Calculated properties

1. Ba3MoOSe4 [P4/mmm]: DFT (r2SCAN) heat of formation -1.88 eV/atom
2. Mn2CN [P-4m2]: DFT (r2SCAN) heat of formation -0.02 eV/atom
3. AgMo3O6(PO4)2 [P21/m]: r²SCAN+U (remark: the magnetic order is undecided) largest local moment 0.41 μB, spontaneous magnetization 0.05 T, magnetic energy difference ΔE = E_other − E_FM (lowest-energy other order) -1 meV per magnetic atom
4. Sr3LaMo3O12 [P-1]: r²SCAN+U modulus of elasticity in shear 54 GPa, elastic modulus 141 GPa
5. V2CoRuGeAs [P21/m], double counting: fixed, bands: pbesol, kelvin: 600: PBEsol+DMFT at 600 K with a fixed double counting magnetic-ion character at the poorer band edge in DMFT, set to 0 if gapless or if a wide band determines the gap 0.00 %
6. HfV6Rh [P1]: DFT (r2SCAN) magnetic moment 0.01 μB/atom
7. RhOF [Pmn21]: r²SCAN+U mass per unit volume 6.86 g/cm^3
8. NaFeGe [Pmmn]: DFT (r2SCAN) largest local moment 2.84 μB, spontaneous magnetization 0.00 T, spin polarization ratio at the Fermi energy (absolute value) 0.00 %, magnetic energy difference ΔE = E_other − E_FM (lowest-energy other order) -167 meV per magnetic atom
9. YZr2NbO8 [I-42m]: DFT (r2SCAN) mean atomic volume 11.8 Å³/atom
10. Sr2GeO3 [P63]: DFT (r2SCAN) mass per unit volume 4.92 g/cm^3, E_compound − E_competing phases 131 meV/atom, E_coh 5.13 eV/atom
11. Ca4TiSi4O14·5H2O [P1]: r²SCAN+rVV10 mean atomic volume 9.9 Å³/atom
12. Zn2SiO4 [Fddd]: hybrid DFT (HSE06) calculated direct band gap 4.59 eV [lab value: Zn2SiO4 (willemite, R-3): band gap = 5.4 eV]
13. BaLaMnF7 [P-1]: r²SCAN+U (remark: the magnetic order is undecided) largest local moment 4.24 μB, spontaneous magnetization 0.00 T, magnetic energy difference ΔE = E_other − E_FM (lowest-energy other order) 0.0 meV per magnetic atom
14. CsCuF4 [C2/c]: r²SCAN+U calculated direct band gap 2.08 eV
15. K7P3 [P63/mmc]: DD-r²SCANH calculated electronic band gap 0.98 eV
16. Bi2IrVTe6 [I4/mmm]: r²SCAN+rVV10 mass per unit volume 8.67 g/cm^3, E_compound − E_competing phases 346 meV/atom, E_coh 3.29 eV/atom, N(E_F) 0.56 per eV per atom
17. Ag2PtMoTe6 [P21/c]: r²SCAN+rVV10 mean atomic volume 26.5 Å³/atom
18. V3O4 [I41md]: r²SCAN+U mass per unit volume 4.77 g/cm^3, E_compound − E_competing phases -9 meV/atom
19. Sc2Re [Pm]: DFT (r2SCAN) (remark: the magnetic order is undecided) magnetic moment 0.29 μB/atom
20. MgFeMoO4 [Imma]: r²SCAN+U magnetisation with non-collinear order allowed 0.49 T, net magnetisation per magnetic atom with non-collinear spins allowed 1.65 μB
21. NiHf2O5 [P-1]: r²SCAN+U mean atomic volume 11.0 Å³/atom
22. MoB2O6 [C2]: DFT (r2SCAN) heat of formation -2.26 eV/atom
23. Zr2VMn3 [P63/mmc]: DFT (r2SCAN) B_0 78 GPa
24. Ti2Nb3C [P-1]: DFT (r2SCAN) heat of formation -0.35 eV/atom